First-principles data

Within PBEsol, neutral Cu in an interstitial position in rhombohedral CsRhSe2 (R3m, no. 160) (relative to the pure elements, supercell of 28 atoms) is found to have a ΔEf of 1.82 eV.
Within HSE06, a neutral vacant Ge site (site 3 of 5) in orthorhombic ordered Sn0.25Ge0.625Si0.125 (Pmm2, no. 25) (relative to the pure elements, supercell of 32 atoms) (remark: doubtful: it includes the strain energy of another functional's geometry) is found to have a ΔEf of 2.88 eV.
A neutral vacant Te site in monoclinic HfTeSe4 (C2/m, no. 12) (relative to the pure elements, supercell of 36 atoms) was studied in r2SCAN+rVV10+SOC (remark: doubtful: it includes the strain energy of another functional's geometry), where its ΔEf equals 1.39 eV.
Within r2SCAN+D3(BJ), a neutral Ge-on-Zn antisite in orthorhombic Li2ZnGeO4 (Pmn2_1, no. 31) (relative to the pure elements, supercell of 32 atoms) is found to have a ΔEf of 2.61 eV.
Neutral N in an interstitial position in tetragonal YbGa2Al2 (I4/mmm, no. 139) (relative to the pure elements, supercell of 25 atoms) was studied in SOGGA (remark: doubtful: it includes the strain energy of another functional's geometry), where its ΔEf equals -0.31 eV.
Within r2SCAN, neutral H in an interstitial position in orthorhombic Nb5Cr (Cmmm, no. 65) (24-atom supercell, Cr-rich conditions) is found to have a ΔEf of -0.43 eV.
Within PET-OMAD-S (machine-learned potential), a neutral vacant Sb site in monoclinic Rh4Sn3Sb (Pm, no. 6) (relative to the pure elements, supercell of 32 atoms) is found to have a ΔEf of 3.83 eV.
A neutral vacant W site (next to 1 Mo and 7 W) in rhombohedral W4Mo3 (R3m, no. 160) (28-atom supercell, Mo-rich conditions) was studied in r2SCAN+SOC (remark: doubtful: it includes the strain energy of another functional's geometry), where its ΔEf equals 3.62 eV.